First-principles data

Compound & System & Theory & Remark & Result \\
\hline
amorphous HfO2 with 6.7 OH per nm² & reaction HfCl4 → HfCl3* + Cl* at a full inhibitor layer of dichlorodimethylsilane (bound by SiMe2Cl2 + H* → SiC2H6Cl* + HCl; 3.3 per nm²), less one molecule per cell,, 1.19 nm² cell & optB88-vdW//r2SCAN+rVV10 & not checked against measurements; one patch of a glass that a learned potential made & reaction energy from the separated reactants to the adsorbed products -0.86 eV \\
TiN(111), with a full layer of O in the places of the next N, and H on one O in three, carrying the product of O-H* + Ru(EtCp)(NC4H4) → O-Ru(EtCp)* + pyrrole & H2 adsorbed, 0.93 nm² cell & rev-vdW-DF2//r2SCAN+rVV10 & not checked against measurements; the precursor's own reaction is doubtful & adsorption energy of the intact molecule, negative when bound -0.11 eV \\